Computed values

TASK gives LaY4 [R-3m] a near-Fermi-level density of states (DOS, window half-width ≈ 0.2 eV) of 1.410 states/eV per atom.
SevenNet-0 (machine-learned potential) gives GaNiY [Pnma, orthorhombic] a mean atomic volume of 18 Å³ per atom.